First-principles data

## Cu diffusion along the Σ19 (331)[1-10] symmetric tilt grain boundary in fcc Al
RPBE results
remark: the same calculation in r2SCAN missed its lab check
segregation energy, E_seg, with respect to the most stable bulk site in Al (negative for attraction): -0.29 eV